Relaxed structures from a DFT study of these cases:
- a Ga vacancy with added H near the interface of Al2O3 on GaN(0001)
- a Ga vacancy near the interface of Al2O3 on GaN(0001)

They can include metastable forms and reference structures, such as a clean host or a free molecule. Learned potentials proposed many of the starting structures, and made any amorphous part.

A periodic cell (Al52Ga74H5N75O79, charge +2), relaxed in r2SCAN:
285
Lattice="11.4785 0 0 -0.4415 11.47 0 -0.3313 -0.3754 23.6772" pbc="T T T"
N 7.886 5.496 0.044
N 0.82 10.095 0.047
N 8.766 2.459 0.104
N 2.542 4.008 0.104
N 6.56 0.18 0.243
N 0.358 1.702 0.198
N 10.976 4.792 0.15
N 4.772 6.264 0.176
N 6.989 8.556 0.165
N 3.936 9.367 0.225
N 1.707 7.071 0.269
N 10.071 7.839 0.283
N 9.181 10.906 0.26
Ga 5.182 1.489 0.697
Ga 2.178 2.198 0.725
Ga 7.378 3.741 0.682
Ga 8.322 0.739 0.849
Ga 10.492 3.016 0.786
Ga 4.331 4.475 0.767
Ga 1.246 5.256 0.823
Ga 9.595 6.02 0.815
Ga 6.577 6.754 0.783
Ga 3.506 7.576 0.837
Ga 0.362 8.369 0.844
Ga 5.699 9.839 0.846
Ga 2.568 10.632 0.763
Ga 10.988 11.351 0.792
Ga 8.715 9.099 0.879
N 5.196 1.476 2.684
N 2.121 2.233 2.694
N 10.507 3.005 2.736
N 7.405 3.761 2.682
N 4.317 4.52 2.729
N 6.54 6.815 2.741
N 2.553 10.656 2.725
N 10.962 11.413 2.738
N 8.294 0.728 2.778
N 1.238 5.296 2.76
N 9.621 6.054 2.767
N 3.452 7.592 2.774
N 0.365 8.367 2.784
N 8.734 9.128 2.811
N 5.658 9.89 2.78
Ga 5.651 3.251 3.349
Ga 6.519 0.22 3.38
Ga 3.441 0.971 3.359
Ga 0.358 1.733 3.37
Ga 8.73 2.518 3.382
Ga 2.557 4.011 3.374
Ga 10.949 4.785 3.392
Ga 7.848 5.532 3.369
Ga 4.775 6.304 3.374
Ga 1.686 7.077 3.399
Ga 10.068 7.844 3.399
Ga 6.961 8.6 3.403
Ga 3.878 9.391 3.384
Ga 0.804 10.158 3.401
Ga 9.187 10.93 3.388
N 6.512 0.235 5.337
N 3.422 0.992 5.326
N 0.339 1.751 5.336
N 8.727 2.527 5.345
N 5.643 3.281 5.314
N 2.536 4.04 5.337
N 10.938 4.806 5.348
N 7.848 5.573 5.327
N 4.764 6.342 5.332
N 6.945 8.639 5.349
N 3.856 9.413 5.344
N 9.175 10.958 5.339
N 1.671 7.092 5.351
N 10.065 7.88 5.369
N 0.783 10.183 5.352
Ga 4.311 4.554 5.938
Ga 8.711 9.179 5.928
Ga 11.374 -0.023 5.992
Ga 8.276 0.743 5.979
Ga 5.183 1.507 5.96
Ga 2.098 2.261 5.98
Ga 10.495 3.026 5.985
Ga 7.4 3.8 5.971
Ga 1.214 5.315 5.995
Ga 9.609 6.078 5.962
Ga 6.533 6.849 5.969
Ga 3.437 7.619 5.96
Ga 0.377 8.396 5.955
Ga 5.62 9.926 5.971
Ga 2.541 10.691 5.989
N 5.155 1.53 7.915
N 10.483 3.043 7.949
N 7.399 3.833 7.934
N 4.298 4.583 7.888
N 9.613 6.141 7.928
N 6.544 6.886 7.93
N 3.423 7.64 7.915
N 0.403 8.434 7.932
N 8.695 9.225 7.877
N 5.595 9.955 7.934
N 11.362 -0.017 7.973
N 8.257 0.746 7.951
N 2.075 2.278 7.95
N 1.188 5.338 7.973
N 2.513 10.71 7.967
Ga 10.079 7.977 8.333
Ga 8.708 2.533 8.55
Ga 5.616 3.312 8.52
Ga 2.548 4.066 8.544
Ga 4.762 6.368 8.497
Ga 6.95 8.699 8.521
Ga 6.469 0.277 8.575
Ga 3.405 1.021 8.589
Ga 0.315 1.765 8.605
Ga 10.88 4.841 8.616
Ga 7.866 5.617 8.589
Ga 1.67 7.122 8.571
Ga 3.834 9.423 8.557
Ga 0.762 10.206 8.612
Ga 9.155 10.967 8.61
N 9.948 8.25 10.265
N 4.785 6.389 10.425
N 6.4 0.323 10.546
N 8.675 2.515 10.497
N 5.585 3.322 10.46
N 2.567 4.078 10.505
N 1.79 7.049 10.547
N 6.922 8.758 10.473
N 3.781 9.447 10.528
N 3.355 1.022 10.562
N 0.312 1.724 10.595
N 10.857 4.684 10.588
N 7.851 5.596 10.575
O 0.776 10.365 10.613
N 9.172 11.008 10.61
N 10.514 7.233 10.675
H 1.093 7.703 10.903
Ga 1.163 5.287 11.031
Ga 6.517 6.921 11.049
Ga 7.339 3.787 11.065
Ga 4.338 4.638 11.079
Ga 3.517 7.642 11.148
Ga 5.567 9.992 11.085
Ga 8.181 0.774 11.189
Ga 5.07 1.619 11.213
Ga 2.069 2.329 11.16
Ga 10.421 2.93 11.151
Ga 8.621 9.282 11.22
Ga 2.535 10.728 11.215
Ga -0.149 0.019 11.353
Ga 9.541 5.813 11.545
H 8.183 0.647 12.72
O 6.569 7.36 12.822
O 7.241 3.373 12.887
O 4.715 4.798 12.929
O 1.006 5.117 12.857
O 5.382 9.975 12.934
O 4.596 2.036 13.017
O 1.748 2.558 12.977
O 3.873 7.522 12.951
O 9.114 8.817 12.957
O 10.319 2.993 13.1
O 2.57 10.857 13.163
O 8.921 5.982 13.31
O -0.005 0.021 13.439
O 0.246 7.892 13.626
Al 8.095 7.562 13.691
Al 5.556 3.358 13.779
Al 0.431 3.664 13.79
Al 8.642 2.875 13.906
Al 5.325 8.302 13.856
Al 3.987 6.054 13.963
Al 4.202 10.762 13.987
Al 0.823 6.369 14.08
Al 10.472 8.863 14.342
Al 1.174 11.148 14.273
Al 2.867 2.483 14.359
O 8.607 1.24 14.713
O 2.431 6.127 14.836
Al 10.191 0.369 14.855
O -0.353 5.175 14.882
O 6.977 8.482 14.884
O 4.122 3.619 15.042
O 4.299 9.361 15.042
O 5.236 0.541 15.094
Al 9.273 5.64 15.079
O 5.101 6.788 15.08
O 6.632 2.876 15.21
O 9.54 7.526 15.242
O 9.412 10.15 15.19
O 2.326 0.97 15.305
O 1.383 3.25 15.289
O 8.955 3.898 15.257
O 0.634 9.89 15.359
Al 6.948 1.076 15.528
O 7.496 5.801 15.801
Al 7.953 9.523 15.955
O 10.882 1.301 16.216
Al 6.489 7.213 16.196
Al 7.453 4.046 16.379
O 7.024 10.916 16.364
Al 1.073 1.973 16.561
Al 2.409 6.458 16.575
Al -0.147 4.961 16.66
Al 4.066 9.106 16.738
Al 4.65 0.848 16.77
Al 4.351 3.949 16.77
O 2.533 8.214 16.817
Al 0.981 9.189 16.941
O 0.752 6.362 16.984
O 9.718 5.714 17.059
O 6.284 1.397 17.25
Al 9.591 7.52 17.209
O 7.941 8.223 17.164
O 3.839 2.33 17.332
O 5.947 4.386 17.443
O 5.3 7.966 17.383
O 10.79 8.845 17.429
O 0.016 3.396 17.452
O 3.267 5.197 17.461
O 4.017 10.72 17.523
Al 9.923 2.258 17.642
O 8.627 3.526 17.744
Al 7.306 0.214 17.965
O 8.873 0.883 18.208
O 1.62 1.372 18.184
O 1.615 9.844 18.508
Al 9.091 5.009 18.696
Al 3.319 2.294 19.066
O 9.778 7.284 19.062
Al 5.097 7.63 19.115
Al 10.321 9.226 19.159
O 6.019 10.78 19.229
Al 1.59 -0.059 19.262
O 2.136 3.66 19.347
Al 5.906 4.582 19.272
O -0.563 10.952 19.304
O 10.618 2.091 19.352
Al 0.328 3.391 19.412
O 10.766 4.9 19.409
Al 2.949 5.292 19.411
O 3.795 8.799 19.434
O 8.732 10.065 19.369
Al 4.19 10.629 19.444
O 4.677 5.967 19.461
O 1.726 6.627 19.481
Al 9.921 0.434 19.591
O 3.487 0.567 19.641
O 4.808 3.232 19.715
O 7.592 5.088 19.682
Al 1.993 8.427 19.693
Al -0.153 6.629 19.813
Al 7.171 9.623 19.876
O 6.536 8.045 19.952
O 0.192 8.482 20.124
O 1.632 -0.296 21.156
O 9.303 0.62 21.308
O 6.761 2.085 21.325
O 0.537 3.554 21.323
O 3.064 5.099 21.325
O 4.055 10.601 21.367
O 5.843 4.759 21.514
O 10.811 6.274 21.547
O 2.1 8.645 21.506
O 3.399 2.264 21.554
Al 5.261 2.918 21.59
O 9.008 3.834 21.577
O 7.272 9.729 21.64
Al 3.209 0.435 21.714
Al 7.644 5.106 21.672
O 8.052 6.89 21.722
O 10.058 9.251 21.731
O 4.861 7.623 21.753
Al 0.516 9.571 21.782
Al 8.374 2.118 21.895
Al 2.24 3.618 21.903
Al 6.665 8.045 21.913
Al 10.641 4.495 21.958
Al 4.501 5.877 21.992
Al 9.664 7.506 22.128
Al 3.715 8.988 22.061
Al 8.793 10.478 22.113
H 6.254 -0.228 22.899
H 0.016 1.32 22.854
H 1.377 6.723 22.926
N 3.119 0.514 23.674
N 5.279 2.867 23.651

A periodic cell (Al52Ga74H5N75O79, charge +2, net moment 2 μB), relaxed in r2SCAN:
285
Lattice="11.4785 0 0 -0.4415 11.47 0 -0.3313 -0.3754 23.6772" pbc="T T T"
N 7.868 5.491 0.037
N 0.803 10.09 0.04
N 8.748 2.451 0.096
N 2.523 4.004 0.093
N 10.959 4.787 0.142
N 6.544 0.173 0.238
N 0.34 1.693 0.194
N 4.755 6.261 0.169
N 6.973 8.552 0.156
N 3.918 9.363 0.219
N 1.688 7.067 0.261
N 10.053 7.833 0.273
N 9.165 10.9 0.255
Ga 5.165 1.483 0.686
Ga 2.16 2.193 0.714
Ga 7.361 3.734 0.672
Ga 8.306 0.73 0.844
Ga 10.475 3.009 0.775
Ga 4.314 4.47 0.754
Ga 1.228 5.253 0.815
Ga 9.578 6.015 0.806
Ga 6.56 6.75 0.775
Ga 3.486 7.571 0.83
Ga 0.343 8.364 0.836
Ga 5.683 9.831 0.841
Ga 2.549 10.626 0.757
Ga 10.97 11.342 0.792
Ga 8.698 9.092 0.872
N 5.176 1.464 2.674
N 2.102 2.224 2.683
N 10.489 2.995 2.726
N 7.386 3.749 2.673
N 4.298 4.512 2.716
N 6.521 6.81 2.735
N 2.529 10.645 2.723
N 10.943 11.398 2.742
N 8.279 0.714 2.775
N 1.219 5.292 2.756
N 9.6 6.045 2.759
N 3.427 7.585 2.769
N 0.342 8.358 2.776
N 8.717 9.117 2.804
N 5.643 9.879 2.776
Ga 3.421 0.96 3.349
Ga 5.629 3.24 3.333
Ga 6.5 0.21 3.372
Ga 0.34 1.722 3.359
Ga 8.713 2.506 3.37
Ga 2.538 4.002 3.36
Ga 10.929 4.776 3.38
Ga 7.827 5.522 3.357
Ga 4.753 6.296 3.359
Ga 1.659 7.075 3.401
Ga 10.049 7.834 3.396
Ga 6.949 8.593 3.405
Ga 3.86 9.384 3.375
Ga 0.783 10.14 3.408
Ga 9.168 10.912 3.395
N 6.495 0.224 5.33
N 3.399 0.978 5.316
N 0.321 1.738 5.326
N 8.71 2.508 5.334
N 5.617 3.265 5.298
N 2.516 4.029 5.323
N 10.916 4.793 5.336
N 7.821 5.557 5.315
N 4.737 6.333 5.318
N 3.842 9.405 5.335
N 1.635 7.096 5.36
N 10.041 7.859 5.363
N 6.94 8.632 5.357
N 0.758 10.155 5.366
N 9.157 10.929 5.352
Ga 5.162 1.492 5.948
Ga 7.376 3.779 5.946
Ga 4.29 4.544 5.922
Ga 9.582 6.063 5.947
Ga 3.413 7.615 5.945
Ga 11.357 -0.033 5.99
Ga 8.26 0.724 5.972
Ga 2.079 2.249 5.969
Ga 10.477 3.012 5.967
Ga 1.196 5.306 5.974
Ga 6.506 6.839 5.95
Ga 0.323 8.379 6.004
Ga 8.711 9.146 5.966
Ga 5.606 9.916 5.965
Ga 2.521 10.676 5.982
N 8.25 0.722 7.946
N 5.137 1.51 7.903
N 2.058 2.268 7.939
N 10.469 3.029 7.935
N 7.367 3.796 7.904
N 4.277 4.574 7.872
N 1.172 5.33 7.947
N 9.565 6.082 7.91
N 6.509 6.878 7.907
N 3.397 7.642 7.897
N 8.714 9.169 7.935
N 5.586 9.944 7.931
N 11.347 -0.019 7.964
N 0.309 8.407 8.01
N 2.492 10.694 7.955
Ga 8.692 2.519 8.529
Ga 5.587 3.294 8.503
Ga 2.528 4.057 8.527
Ga 7.802 5.579 8.543
Ga 4.729 6.363 8.481
Ga 10.001 7.855 8.504
Ga 6.932 8.681 8.52
Ga 3.82 9.42 8.55
Ga 6.459 0.267 8.571
Ga 3.387 1.009 8.58
Ga 0.3 1.758 8.602
Ga 10.87 4.821 8.566
Ga 1.655 7.117 8.552
Ga 0.742 10.203 8.617
Ga 9.153 10.943 8.6
N 5.568 3.322 10.44
N 4.744 6.395 10.408
N 6.412 0.325 10.545
N 3.366 1.045 10.549
N 8.681 2.529 10.475
N 2.549 4.077 10.488
N 7.762 5.578 10.514
N 1.767 7.041 10.513
N 9.871 7.785 10.529
N 6.921 8.746 10.468
N 3.777 9.453 10.521
N 0.274 1.788 10.59
N 10.829 4.843 10.556
O 0.813 10.526 10.561
N 9.19 10.954 10.592
H 1.036 7.69 10.86
Ga 7.319 3.776 11.043
Ga 1.176 5.297 11.032
Ga 6.468 6.919 11.038
Ga 2.058 2.33 11.147
Ga 10.406 3.037 11.128
Ga 4.321 4.638 11.062
Ga 3.479 7.649 11.136
N 10.946 8.309 11.069
Ga 5.57 9.991 11.08
Ga 8.209 0.767 11.163
Ga 5.073 1.625 11.207
Ga 8.635 9.233 11.204
Ga 2.553 10.757 11.209
Ga -0.16 0.056 11.35
Ga 9.451 5.981 11.329
H 8.258 0.681 12.696
O 6.544 7.36 12.812
O 7.231 3.375 12.865
O 4.707 4.804 12.909
O 1.014 5.136 12.853
O 3.843 7.518 12.938
O 5.363 9.979 12.925
O 4.596 2.045 13.007
O 1.744 2.573 12.964
O 9.055 8.907 12.988
O 10.318 3.022 13.066
O 8.985 6.087 13.172
O 2.562 10.88 13.153
O -0.018 0.044 13.435
Al 8.07 7.598 13.673
O 0.256 7.923 13.735
Al 5.549 3.368 13.765
Al 0.423 3.681 13.772
Al 5.294 8.306 13.847
Al 8.644 2.871 13.864
Al 3.969 6.049 13.954
Al 4.19 10.774 13.98
Al 0.82 6.379 14.092
Al 10.431 8.885 14.339
Al 1.17 11.181 14.267
Al 2.856 2.508 14.352
O 8.6 1.254 14.706
O 2.423 6.119 14.841
Al 10.183 0.375 14.857
O -0.372 5.188 14.859
O 6.943 8.505 14.871
O 4.112 3.645 15.026
Al 9.267 5.666 14.975
O 4.268 9.367 15.029
O 5.23 0.549 15.084
O 5.078 6.798 15.065
O 6.617 2.889 15.198
O 8.937 3.933 15.187
O 9.491 7.534 15.209
O 9.404 10.163 15.22
O 2.332 1.002 15.296
O 1.364 3.267 15.274
O 0.64 9.966 15.388
Al 6.936 1.093 15.525
O 7.481 5.821 15.709
Al 7.925 9.533 15.95
O 10.87 1.314 16.21
Al 6.471 7.22 16.17
Al 7.455 4.077 16.329
O 7.007 10.932 16.359
Al 1.063 1.989 16.551
Al -0.188 4.964 16.642
Al 2.386 6.455 16.578
Al 4.042 9.107 16.725
Al 4.631 0.854 16.755
Al 4.348 3.964 16.757
O 2.509 8.213 16.813
Al 0.969 9.208 16.932
O 9.682 5.719 17.04
O 0.73 6.344 16.983
O 7.917 8.219 17.147
O 6.263 1.408 17.243
Al 9.567 7.518 17.191
O 3.828 2.345 17.315
O -0.002 3.402 17.44
O 5.949 4.419 17.414
O 5.281 7.969 17.366
O 10.778 8.835 17.407
O 3.26 5.201 17.459
O 3.999 10.725 17.51
Al 9.911 2.256 17.631
O 8.617 3.528 17.695
Al 7.284 0.226 17.96
O 8.853 0.889 18.205
O 1.611 1.38 18.173
O 1.603 9.849 18.505
Al 9.073 5.003 18.673
Al 3.302 2.298 19.046
O 9.76 7.292 19.047
Al 5.083 7.633 19.098
Al 10.306 9.224 19.138
Al 5.894 4.588 19.25
O 6.002 10.783 19.221
Al 1.574 -0.053 19.251
O 10.604 2.093 19.341
O 2.121 3.664 19.339
O -0.578 10.954 19.282
Al 0.312 3.397 19.399
O 10.743 4.901 19.395
Al 2.937 5.294 19.403
O 3.78 8.8 19.423
O 8.718 10.065 19.358
Al 4.171 10.631 19.432
O 4.666 5.971 19.455
O 1.711 6.628 19.472
Al 9.906 0.434 19.581
O 3.472 0.573 19.631
O 4.795 3.238 19.695
O 7.581 5.077 19.667
Al 1.977 8.428 19.683
Al -0.173 6.631 19.797
O 6.519 8.047 19.941
Al 7.156 9.626 19.866
O 0.175 8.484 20.112
O 1.612 -0.293 21.146
O 9.29 0.618 21.301
O 6.746 2.083 21.312
O 0.521 3.557 21.311
O 3.05 5.099 21.316
O 4.036 10.601 21.357
O 3.388 2.267 21.545
O 5.828 4.758 21.507
O 10.794 6.272 21.534
O 2.083 8.647 21.497
Al 5.246 2.919 21.575
O 8.992 3.83 21.571
O 7.258 9.728 21.631
Al 3.193 0.437 21.703
Al 7.628 5.102 21.662
O 8.034 6.886 21.711
O 4.845 7.624 21.747
O 10.043 9.249 21.726
Al 0.498 9.57 21.771
Al 8.357 2.114 21.886
Al 2.224 3.619 21.891
Al 10.624 4.494 21.948
Al 6.649 8.043 21.902
Al 4.487 5.877 21.983
Al 9.647 7.504 22.117
Al 3.697 8.988 22.053
Al 8.779 10.475 22.106
H -0.003 1.304 22.849
H 6.24 -0.237 22.894
H 1.357 6.718 22.918
N 5.262 2.862 23.641
N 3.101 0.509 23.665

A periodic cell (Al52Ga74H5N75O79), relaxed in r2SCAN:
285
Lattice="11.4785 0 0 -0.4415 11.47 0 -0.3313 -0.3754 23.6772" pbc="T T T"
N 7.871 5.504 0.036
N 0.799 10.104 0.041
N 8.748 2.459 0.097
N 2.521 4.009 0.09
N 10.957 4.798 0.134
N 6.973 8.562 0.145
N 6.543 0.182 0.233
N 0.337 1.701 0.195
N 4.757 6.271 0.16
N 3.913 9.373 0.194
N 1.686 7.075 0.251
N 10.056 7.842 0.266
N 9.161 10.907 0.252
Ga 5.162 1.492 0.681
Ga 2.161 2.198 0.712
Ga 7.362 3.747 0.674
Ga 4.314 4.479 0.748
Ga 8.305 0.738 0.847
Ga 10.474 3.022 0.777
Ga 1.227 5.259 0.811
Ga 9.58 6.026 0.806
Ga 6.562 6.761 0.773
Ga 3.487 7.581 0.816
Ga 0.343 8.374 0.834
Ga 5.678 9.837 0.829
Ga 2.549 10.636 0.752
Ga 10.965 11.351 0.799
Ga 8.697 9.098 0.87
N 5.181 1.471 2.669
N 2.104 2.23 2.68
N 10.492 3.006 2.728
N 7.394 3.76 2.676
N 4.301 4.518 2.708
N 1.218 5.298 2.75
N 6.529 6.818 2.734
N 2.532 10.652 2.716
N 10.943 11.406 2.745
N 8.285 0.719 2.776
N 9.606 6.056 2.755
N 3.429 7.592 2.753
N 0.344 8.367 2.769
N 8.722 9.123 2.799
N 5.648 9.883 2.766
Ga 5.634 3.248 3.334
Ga 6.504 0.215 3.373
Ga 3.425 0.968 3.351
Ga 0.343 1.731 3.366
Ga 8.718 2.512 3.379
Ga 2.54 4.01 3.361
Ga 10.929 4.789 3.396
Ga 7.84 5.533 3.372
Ga 4.757 6.304 3.355
Ga 1.661 7.083 3.4
Ga 10.053 7.842 3.408
Ga 6.958 8.601 3.415
Ga 3.864 9.389 3.372
Ga 0.786 10.146 3.414
Ga 9.169 10.912 3.411
N 6.504 0.228 5.325
N 3.407 0.987 5.311
N 0.325 1.745 5.325
N 8.72 2.509 5.337
N 5.628 3.272 5.293
N 2.519 4.035 5.315
N 10.914 4.809 5.348
N 7.845 5.567 5.328
N 4.743 6.336 5.302
N 1.637 7.103 5.345
N 3.851 9.41 5.321
N 10.052 7.867 5.362
N 6.96 8.638 5.363
N 0.764 10.16 5.364
N 9.162 10.922 5.364
Ga 4.295 4.548 5.925
Ga 3.412 7.617 5.943
Ga 11.363 -0.029 6.001
Ga 8.268 0.723 5.987
Ga 5.172 1.498 5.951
Ga 2.084 2.258 5.978
Ga 10.485 3.024 5.984
Ga 7.389 3.787 5.956
Ga 1.202 5.318 5.988
Ga 9.601 6.095 6.01
Ga 6.51 6.84 5.952
Ga 0.327 8.38 6.032
Ga 8.737 9.136 6.023
Ga 5.615 9.917 5.968
Ga 2.53 10.681 5.982
N 5.153 1.514 7.899
N 2.066 2.272 7.939
N 10.479 3.035 7.942
N 7.387 3.801 7.903
N 4.283 4.568 7.864
N 1.178 5.337 7.934
N 6.51 6.867 7.89
N 3.401 7.64 7.869
N 5.597 9.942 7.918
N 2.512 10.701 7.942
N 11.353 -0.015 7.963
N 8.258 0.72 7.953
N 9.598 6.138 7.976
N 0.333 8.419 8.001
N 8.752 9.147 7.99
Ga 8.706 2.518 8.544
Ga 5.603 3.3 8.507
Ga 2.525 4.075 8.54
Ga 4.721 6.366 8.481
Ga 6.941 8.664 8.513
Ga 3.825 9.4 8.543
Ga 6.464 0.258 8.581
Ga 3.4 1.013 8.579
Ga 0.307 1.756 8.615
Ga 10.889 4.834 8.597
Ga 7.823 5.595 8.554
Ga 1.666 7.125 8.633
Ga 0.759 10.201 8.605
Ga 9.164 10.939 8.63
Ga 10.098 7.894 8.734
N 5.586 3.31 10.44
N 4.726 6.383 10.388
N 6.885 8.704 10.435
N 3.368 1.023 10.544
N 8.697 2.514 10.482
N 2.541 4.072 10.486
N 7.769 5.576 10.501
N 1.705 7.076 10.505
N 3.769 9.409 10.491
O 0.794 10.469 10.529
N 6.405 0.297 10.552
N 0.282 1.755 10.598
N 10.842 4.831 10.568
N 9.183 10.947 10.616
N 9.924 7.84 10.749
Ga 7.348 3.783 11.038
Ga 4.316 4.634 11.043
Ga 1.183 5.383 11.04
Ga 6.439 6.888 11.017
Ga 2.062 2.33 11.121
Ga 10.432 3.037 11.13
Ga 3.377 7.594 11.137
Ga 5.551 9.939 11.052
Ga 8.208 0.749 11.177
Ga 5.074 1.618 11.202
Ga 8.606 9.18 11.152
Ga 2.543 10.705 11.159
Ga 9.484 6.042 11.301
Ga -0.14 0.006 11.38
H 0.32 8.082 11.551
N 10.854 8.211 11.914
H 8.197 0.688 12.707
O 6.38 7.192 12.816
O 1.837 2.619 12.942
O 7.299 3.366 12.861
O 4.75 4.79 12.871
O 1.049 5.189 12.884
O 5.316 9.835 12.873
O 4.611 2.117 13.008
O 3.716 7.394 12.963
O 8.639 8.866 12.962
O 10.388 3.034 13.066
O 8.914 5.994 13.13
O 2.585 10.808 13.069
O 0.139 0.144 13.481
Al 5.643 3.408 13.737
Al 7.884 7.446 13.666
Al 8.728 2.847 13.849
Al 0.505 3.671 13.773
Al 5.174 8.208 13.825
Al 10.296 8.627 13.778
Al 4.204 10.71 13.917
Al 3.931 5.918 14.001
Al 0.856 6.43 14.146
Al 3.055 2.501 14.238
Al 1.792 -0.192 14.296
O 0.398 8.063 14.363
O 8.702 1.234 14.672
Al 10.295 0.296 14.879
O 5.466 0.424 14.901
O -0.324 5.168 14.874
Al 9.258 5.631 14.915
O 2.397 6.021 14.937
O 6.829 8.456 14.855
O 4.149 3.777 14.996
O 9.39 7.475 15.038
O 4.176 9.316 14.986
O 9.505 10.056 15.013
O 2.998 0.951 15.139
O 5.002 6.744 15.106
O 6.642 2.878 15.188
O 8.961 3.905 15.194
O 1.388 3.019 15.256
Al 7.027 1.045 15.459
O 7.432 5.798 15.64
Al 7.995 9.482 15.767
O 0.904 10.53 15.75
Al 6.43 7.211 16.153
O 10.786 1.288 16.317
Al 7.455 4.079 16.314
O 7.188 10.915 16.324
Al 4.509 0.835 16.451
Al 2.35 6.437 16.644
Al 0.906 2.05 16.668
Al 4.36 3.986 16.748
Al -0.237 4.981 16.651
Al 3.997 9.097 16.685
O 2.468 8.196 16.841
O 9.652 5.746 16.944
Al 0.974 9.277 16.887
O 6.198 1.317 17.108
Al 9.583 7.538 17.052
O 7.944 8.219 17.054
O 0.726 6.264 17.157
O 3.863 2.364 17.267
O -0.045 3.425 17.449
O 5.957 4.44 17.417
O 5.263 7.984 17.362
O 10.787 8.827 17.364
O 3.959 10.737 17.418
O 3.273 5.198 17.507
Al 9.806 2.288 17.679
O 8.599 3.62 17.724
Al 7.233 0.197 17.881
O 1.619 1.403 18.166
O 8.737 0.951 18.3
O 1.593 9.845 18.543
Al 9.068 5.183 18.669
Al 3.314 2.294 18.964
O 9.719 7.176 18.959
Al 5.07 7.647 19.089
Al 10.31 9.249 19.063
Al 1.568 -0.045 19.235
Al 5.898 4.599 19.24
O 5.97 10.759 19.165
O -0.594 10.975 19.245
O 10.595 2.091 19.341
Al 4.132 10.644 19.334
Al 0.297 3.404 19.417
O 2.115 3.647 19.354
O 10.73 4.891 19.399
Al 2.946 5.28 19.415
O 3.767 8.807 19.424
O 8.721 10.051 19.354
O 4.674 5.984 19.486
O 1.732 6.624 19.528
Al 9.876 0.436 19.576
O 3.45 0.588 19.618
O 4.788 3.252 19.689
O 7.569 5.121 19.684
Al -0.168 6.617 19.744
Al 1.954 8.43 19.667
Al 7.14 9.642 19.841
O 6.513 8.058 19.933
O 0.119 8.455 20.06
O 1.584 -0.265 21.142
O 9.291 0.622 21.307
O 6.737 2.081 21.323
O 0.513 3.557 21.32
O 3.058 5.088 21.326
O 4.019 10.614 21.329
O 5.83 4.756 21.522
O 10.785 6.279 21.51
O 2.044 8.673 21.482
O 3.405 2.268 21.571
Al 5.238 2.924 21.568
O 8.982 3.836 21.576
O 7.252 9.746 21.612
Al 3.192 0.444 21.678
Al 7.625 5.117 21.65
O 8.035 6.907 21.71
O 4.836 7.639 21.744
O 10.051 9.264 21.738
Al 0.479 9.599 21.771
Al 8.351 2.121 21.885
Al 2.227 3.61 21.883
Al 10.615 4.506 21.937
Al 6.643 8.06 21.886
Al 4.492 5.885 21.969
Al 3.678 9.006 22.018
Al 9.655 7.513 22.108
Al 8.774 10.481 22.103
H 6.24 -0.224 22.889
H -0.008 1.31 22.851
H 1.349 6.724 22.907
N 5.266 2.871 23.648
N 3.099 0.514 23.658
